[the Wannier-Mott model (on r2SCAN's masses and permittivity)] SrMg2N2 (P-3m1) (remark: by the Wannier-Mott model): calculated exciton binding energy included in the optical gap = 0.08 eV